Computed values

alpha-nickel monosulfide (P6₃/mmc), starting from the P3̄m1 structure by DFT (PBE) → E_form -0.28 eV per atom; vs experiment: formation enthalpy -92.8 kJ/mol, or -0.481 eV/atom (NiAs type, 298 K)
Ag4InGe (P-6m2) by DFT (PBE) → E_form 0.08 eV per atom
Pb₃HfZr₂O₉ (P3m1) by DFT (PBEsol) → E_form -2.60 eV per atom
Cu₃In₃Sn₂ (P4mm) by r2SCAN meta-GGA → E_form 0.17 eV per atom
LaGeNO₂ (I2₁2₁2₁) by DFT (PBEsol) → E_form -1.93 eV per atom
CoNi₂B₃ (Cmcm) by r2SCAN meta-GGA → E_form -0.26 eV per atom
Mn₄NiZn₅ (Cmmm) by PET-OMat-S (machine-learned potential) → E_form 0.00 eV per atom
TiVO4 (Pmn21) by r2SCAN meta-GGA (remark: doubtful: it includes the strain energy of another functional's geometry) → E_form -2.95 eV per atom
lanthanum oxyiodide (P4/nmm) by DFT (PBE) (remark: doubtful: it includes the strain energy of another functional's geometry) → E_form -2.85 eV per atom
TiMo₄Te₆Se₄ (P3m1) by DFT-LDA (remark: doubtful: it includes the strain energy of another functional's geometry) → E_form -0.32 eV per atom
TaTi₃Si₂Ge₂ (Pmmm) by DFT (PBE) → E_form -0.39 eV per atom
YTe₂I₂, 2D sheet by DFT-LDA (remark: doubtful: it includes the strain energy of another functional's geometry) → E_form -1.03 eV per atom